Simulation summary

PBE0-D3(BJ)//ωB97X-D3(BJ) gives the gas-phase dissociation TaCl3(OiPr)2 → TaCl2(OiPr)2 + Cl (remark: not checked against measurements) a bond dissociation energy at 0 K of 4.20 eV.
ωB97M-V//ωB97X-D3(BJ) gives the gas-phase dissociation Cu(nacnac)(CNMe) → Cu(nacnac) + CNMe (CNMe: methyl isocyanide, nacnac: N,N'-dimethyl-2,4-pentanediiminato) (remark: not checked against measurements) a bond dissociation energy at 0 K of 1.36 eV.
PBE0-D3(BJ)//ωB97X-D3(BJ) gives the gas-phase dissociation BH(tBu)2 → B(tBu)2 + H (remark: not checked against measurements) a bond dissociation energy at 0 K of 4.19 eV.
r²SCAN-D4//ωB97X-D3(BJ) gives the gas-phase dissociation CuF(hfac) → Cu(hfac) + F (hfac: hexafluoroacetylacetonato) (remark: not checked against measurements) a bond dissociation energy at 0 K of 4.07 eV.